Simulation summary

Crystal	Space group	System	Functional	Result	experimental value
In2Ga5P3Bi4	R3m	-	PET-OMat-S (machine-learned potential)	heat of formation 0.0 eV atom⁻¹	-
CaSn<sub>3</sub>PbS<sub>5</sub>	Imm2, No. 44	-	HSE06	average distance from Sn to its 6 nearest neighbors 2.920 Å	-
Ba<sub>3</sub>SeO<sub>6</sub>	R-3, No. 148	-	PBEsol	conduction-band effective mass 0.61 m₀	-
zinc-blende mercury selenide	-	(110) in-plane biaxial strain of -2%	SCAN	calculated E<sub>gap</sub> 0.0 eV	unstrained HgSe (F-43m): band gap 0.0 eV (zero-gap material)
Zr4IrGa	I422	-	MS-PBEl	heat of formation -0.6 eV atom⁻¹	-
CuPd<sub>2</sub>	I4/mmm, No. 139	-	r2SCAN	cell volume per atom 14 A^3/atom	-
MgHfN2	I41/amd	+3.6% uniaxial strain along [100], other dimensions held	HSE06	calculated E<sub>gap</sub> 1.8 eV	-
Ba<sub>3</sub>MgN<sub>2</sub>O	P4/mmm, No. 123	-	GW (G₀W₀@HSE06)	calculated E<sub>gap</sub> 1.0 eV	-